Computed values

ZnIn2Ga2 (No. 166) was studied in r²SCAN, where its orbital-resolved DOS at EF for Zn 3d (eV⁻¹ per Zn atom) equals 0.010, its orbital-resolved DOS at EF for In 5s (eV⁻¹ per In atom) equals 0.15, its orbital-resolved DOS at EF for In 5p (eV⁻¹ per In atom) equals 0.26, its orbital-resolved DOS at EF for Ga 4s (eV⁻¹ per Ga atom) equals 0.11 and its orbital-resolved DOS at EF for Ga 4p (eV⁻¹ per Ga atom) equals 0.38.
Rh3AgZn4 (No. 123) was studied in r²SCAN, where its orbital-resolved DOS at EF for Rh 4d (eV⁻¹ per Rh atom) equals 0.63, its orbital-resolved DOS at EF for Ag 4d (eV⁻¹ per Ag atom) equals 0.030 and its orbital-resolved DOS at EF for Zn 3d (eV⁻¹ per Zn atom) equals 0.014.
NbRh2Cu (No. 123) was studied in r²SCAN, where its orbital-resolved DOS at EF for Nb 4d (eV⁻¹ per Nb atom) equals 0.42, its orbital-resolved DOS at EF for Rh 4d (eV⁻¹ per Rh atom) equals 0.13 and its orbital-resolved DOS at EF for Cu 3d (eV⁻¹ per Cu atom) equals 0.062.
Within r²SCAN, TiCoPdSn (No. 119) is found to have an orbital-resolved DOS at EF for Ti 3d (eV⁻¹ per Ti atom) of 0.66, an orbital-resolved DOS at EF for Co 3d (eV⁻¹ per Co atom) of 0.44, an orbital-resolved DOS at EF for Pd 4d (eV⁻¹ per Pd atom) of 0.17, an orbital-resolved DOS at EF for Sn 5s (eV⁻¹ per Sn atom) of 0.009 and an orbital-resolved DOS at EF for Sn 5p (eV⁻¹ per Sn atom) of 0.12.
Within r²SCAN, WNi2Rh6 (No. 12) is found to have an orbital-resolved DOS at EF for W 5d (eV⁻¹ per W atom) of 0.39, an orbital-resolved DOS at EF for Ni 3d (eV⁻¹ per Ni atom) of 1.09 and an orbital-resolved DOS at EF for Rh 4d (eV⁻¹ per Rh atom) of 0.99.
Within r²SCAN, Sc8CoAg2 (No. 8) is found to have an orbital-resolved DOS at EF for Sc 3d (eV⁻¹ per Sc atom) of 0.73, an orbital-resolved DOS at EF for Co 3d (eV⁻¹ per Co atom) of 0.31 and an orbital-resolved DOS at EF for Ag 4d (eV⁻¹ per Ag atom) of 0.055.
HgSbP (No. 156) was studied in r²SCAN+rVV10, where its orbital-resolved DOS at EF for Hg 5d (eV⁻¹ per Hg atom) equals 0.009, its orbital-resolved DOS at EF for Sb 5s (eV⁻¹ per Sb atom) equals 0.047, its orbital-resolved DOS at EF for Sb 5p (eV⁻¹ per Sb atom) equals 0.26 and its orbital-resolved DOS at EF for P 3p (eV⁻¹ per P atom) equals 0.25.
Within r²SCAN, V6W5Mn (No. 71) is found to have an orbital-resolved DOS at EF for V 3d (eV⁻¹ per V atom) of 0.56, an orbital-resolved DOS at EF for W 5d (eV⁻¹ per W atom) of 0.36 and an orbital-resolved DOS at EF for Mn 3d (eV⁻¹ per Mn atom) of 0.59.
Within r²SCAN, ordered LaNi2Sb0.5As1.5 (No. 115) is found to have an orbital-resolved DOS at EF for As 4p (eV⁻¹ per As atom) of 0.28.
ordered CuSe0.5S1.5 (No. 6) was studied in r²SCAN, where its orbital-resolved DOS at EF for Cu 3d (eV⁻¹ per Cu atom) equals 0.38, its orbital-resolved DOS at EF for Se 4p (eV⁻¹ per Se atom) equals 0.48 and its orbital-resolved DOS at EF for S 3p (eV⁻¹ per S atom) equals 0.41.
Within r²SCAN, Mg8ZnIn5 (I-4) is found to have an orbital-resolved DOS at EF for Zn 3d (eV⁻¹ per Zn atom) of 0.005, an orbital-resolved DOS at EF for In 5s (eV⁻¹ per In atom) of 0.097 and an orbital-resolved DOS at EF for In 5p (eV⁻¹ per In atom) of 0.54.
La2MnAgAs2O2 (No. 115) was studied in r²SCAN, where its orbital-resolved DOS at EF for La 5d (eV⁻¹ per La atom) equals 0.072, its orbital-resolved DOS at EF for La 4f (eV⁻¹ per La atom) equals 0.029, its orbital-resolved DOS at EF for Mn 3d (eV⁻¹ per Mn atom) equals 0.23, its orbital-resolved DOS at EF for Ag 4d (eV⁻¹ per Ag atom) equals 0.14, its orbital-resolved DOS at EF for As 4s (eV⁻¹ per As atom) equals 0.009 and its orbital-resolved DOS at EF for As 4p (eV⁻¹ per As atom) equals 0.67.
EuPdTl2 (No. 63) was studied in r²SCAN, where its orbital-resolved DOS at EF for Eu 5d (eV⁻¹ per Eu atom) equals 0.44, its orbital-resolved DOS at EF for Eu 4f (eV⁻¹ per Eu atom) equals 0.53, its orbital-resolved DOS at EF for Pd 4d (eV⁻¹ per Pd atom) equals 0.19, its orbital-resolved DOS at EF for Tl 6s (eV⁻¹ per Tl atom) equals 0.076 and its orbital-resolved DOS at EF for Tl 6p (eV⁻¹ per Tl atom) equals 0.52.
CoPd4Pt (No. 12) was studied in r²SCAN, where its orbital-resolved DOS at EF for Co 3d (eV⁻¹ per Co atom) equals 0.64, its orbital-resolved DOS at EF for Pd 4d (eV⁻¹ per Pd atom) equals 0.74 and its orbital-resolved DOS at EF for Pt 5d (eV⁻¹ per Pt atom) equals 0.99.
TaV3C2As2 (No. 156) was studied in r²SCAN, where its orbital-resolved DOS at EF for Ta 5d (eV⁻¹ per Ta atom) equals 0.49, its orbital-resolved DOS at EF for V 3d (eV⁻¹ per V atom) equals 0.96, its orbital-resolved DOS at EF for C 2p (eV⁻¹ per C atom) equals 0.070, its orbital-resolved DOS at EF for As 4s (eV⁻¹ per As atom) equals 0.016 and its orbital-resolved DOS at EF for As 4p (eV⁻¹ per As atom) equals 0.15.
La2Au4Ga3Ge (No. 115) was studied in r²SCAN, where its orbital-resolved DOS at EF for La 5d (eV⁻¹ per La atom) equals 0.82, its orbital-resolved DOS at EF for La 4f (eV⁻¹ per La atom) equals 0.12, its orbital-resolved DOS at EF for Au 5d (eV⁻¹ per Au atom) equals 0.11, its orbital-resolved DOS at EF for Ga 4s (eV⁻¹ per Ga atom) equals 0.059, its orbital-resolved DOS at EF for Ga 4p (eV⁻¹ per Ga atom) equals 0.47 and its orbital-resolved DOS at EF for Ge 4s (eV⁻¹ per Ge atom) equals 0.058.